Calculated properties

TiW2SSe5, atomically thin sheet by PET-OMAD-S (machine-learned potential) → ΔE_mix vs. isostructural 2D Ti3SSe5 and 2D W3SSe5 4.264 meV per atom